| formula | space group | case | method | remark | substitution energy [eV] |
|---|---|---|---|---|---|
| ordered Ga0.875Al0.125Te0.25Se0.75 | P3m1, #156 | substitutional cadmium impurity at the gallium site (site 3 of 7), 1-in-28 replacement | r²SCAN+D3(BJ)-ATM | - | 1.0 |
| RhSn2 | I4/mcm | Ag substituting for Rh, 1 in 8 | hybrid DFT (HSE06) | doubtful | 2.0 |
| PtCu3 | I4/mmm, #139 | substitutional palladium impurity at the copper site (site 2 of 2), 1-in-24 replacement | r²SCAN+SOC | doubtful: it includes the strain energy of another functional's geometry | 0.2 |
| SrAuAs | P63/mmc, #194 | substitutional sulfur impurity at the arsenic site, 1-in-8 replacement | hybrid DFT (HSE06) | doubtful: it includes the strain energy of another functional's geometry | 0.1 |
| Fe2MnSnN | P4/mmm | Co substituting for Fe, 1 in 12 | DFT (r2SCAN) | doubtful | -0.1 |
| V5BGe3 | P63/mcm, #193 | substitutional carbon impurity at the boron site, 1-in-4 replacement | hybrid DFT (HSE06) | - | 0.6 |
| GaAl2P2Sb | Imm2 | Se substituting for Sb, 1 in 5 | DFT-PBEsol | - | -0.6 |
| Hf2Ti3C4 | C2/m, #12 | substitutional boron impurity at the carbon site (next to 1 Hf and 5 Ti), 1-in-12 replacement | DFT (r2SCAN) | - | 1.3 |
| ilmenite CdSnO3 | R-3 | Lu substituting for Sn, 1 in 8 | optB86b-vdW | doubtful: it includes the strain energy of another functional's geometry | -2.3 |
| BaAg2BiP | P4/nmm, #129 | substitutional magnesium impurity at the silver site (4-fold site), 1-in-16 replacement | hybrid DFT (HSE06) | doubtful | -1.2 |
| ScGe2 | C2/c | Al substituting for Ge (site 2 of 3), 1 in 32 | r²SCAN+SOC | doubtful: it includes the strain energy of another functional's geometry | 0.2 |
| Sc6In2O | Fm-3m, #225 | substitutional lead impurity at the indium site, 1-in-8 replacement | MACE-MPA-0 (machine-learned potential) | - | 0.2 |
| 6R-TaS2 | R3m | Bi substituting for S (site 4 of 4), 1 in 16 | r²SCAN+D3(BJ)+SOC | doubtful: it includes the strain energy of another functional's geometry | 2.3 |
| Hf4ZnGaN2 | P-6m2 | Hg substituting for Zn, 1 in 4 | SevenNet-l3i5 (machine-learned potential) | - | 0.1 |
| 2H-niobium diselenide | - | substitutional aluminum impurity at the niobium site, 1-in-8 replacement | rVV10 | doubtful: the cells may differ in a second way, such as a distortion that only some of them made, so their differences needn't come from the stated change | 2.1 |
| K2HfNbO6 | Fm-3m | Cs substituting for K, 1 in 8 | DFT (r2SCAN) | - | 1.2 |